Simulation summary

According to LDA, Li2SrTaNbO7 (space group I4mm) (1 + 1 superlattice) (remark: doubtful: it includes the strain energy of another functional's geometry) has a formation energy per atom of -3.08 eV atom⁻¹.
According to PBEsol, tetragonal Ta2AgKO6 (space group P4/mmm, no. 123) ((1+1) SL) has a formation energy per atom of -2.39 eV atom⁻¹.
At the r2SCAN+D4 level, a 2D sheet of MgCl2 (magnesium chloride) (remark: doubtful: it includes the strain energy of another functional's geometry) shows a formation energy per atom of -2.18 eV atom⁻¹.
According to SCAN, TaNbN2 (space group P-6m2) (remark: doubtful: it includes the strain energy of another functional's geometry) has a formation energy per atom of -1.25 eV atom⁻¹.
At the PBE level, YHfC4 (space group Pmmm) (remark: doubtful: it includes the strain energy of another functional's geometry) shows a formation energy per atom of 0.26 eV atom⁻¹.
According to PBEsol, monoclinic ZrHfS2Te2 (space group Pm, no. 6) (remark: doubtful: it includes the strain energy of another functional's geometry) has a formation energy per atom of -1.26 eV atom⁻¹.
According to PBE, monoclinic ordered GaP0.5As0.5 (space group Cm, no. 8) (remark: doubtful: it includes the strain energy of another functional's geometry) has a formation energy per atom of -0.36 eV atom⁻¹.
According to PET-OMAD-S (machine-learned potential), BaAgBi (space group P63/mmc) has a formation energy per atom of -0.65 eV atom⁻¹.
According to PBE, trigonal NiCdS2 (space group P3m1, no. 156) has a formation energy per atom of -0.33 eV atom⁻¹.
According to r2SCAN, hexagonal WZrN2 (space group P-6m2, no. 187) has a formation energy per atom of -0.89 eV atom⁻¹.
At the PET-OMat-S (machine-learned potential) level, rhombohedral GaLi4BSb2 (space group R-3m, no. 166) ((1+1) SL) shows a formation energy per atom of 0.00 eV atom⁻¹.
According to PET-OMAD-S (machine-learned potential), chalcopyrite AgAlSe2 (space group I-42d) has a formation energy per atom of -0.57 eV atom⁻¹.